Simulation summary

According to PBEsol, CdSnO2 (P4/nmm) (on the lattice of ZnSnO2) has a DOS near EF (about ±0.2 eV) of 0.179 states/eV per atom.

At the PET-OMat-S+D3(BJ) (machine-learned potential) level, BiSbSe3 (Pnma) (-3% uniaxial strain along [010], other dimensions held) shows an E_strain of 5.526 meV atom⁻¹ and a uniaxial stress (tension positive) of -2.264 GPa.